Simulation summary

Fe2Ca3O5Cl2 (I4/mmm, No. 139) by r²SCAN+U+rVV10 -> electrons per atom (filled shells, Fe 3d) 5.7, band centre from the valence band top (filled shells, Fe 3d) -5.49 eV, electrons per atom (filled shells, O 2p) 5.3, band centre from the valence band top (filled shells, O 2p) -2.83 eV, electrons per atom (filled shells, Cl 3p) 5.7, band centre from the valence band top (filled shells, Cl 3p) -3.20 eV
NH8LiP2O8 (P2_1/c, No. 14) by r²SCAN+rVV10 shifted to the HSE06 gap -> onset of direct absorption at 1 per μm 8.51 eV, theoretical onset above band gap 0.96 eV, onset of direct absorption at 10 per μm 9.28 eV, direct absorption at 589 nm 0.00 per μm, efficiency of an ideal solar cell 0.5 μm thick by direct absorption 0.0 %
Pd2ScCa2 (P4/mbm, No. 127) by r²SCAN -> states at the Fermi level 0.64 per eV per atom
Au3AgBa2As4 (P-4m2, No. 115) by r²SCAN -> mean Bader basin volume (Ba) 25.6 Å³, mean Bader basin volume (Ag) 20.3 Å³, mean Bader basin volume (Au) 23.9 Å³, mean Bader basin volume (As) 22.4 Å³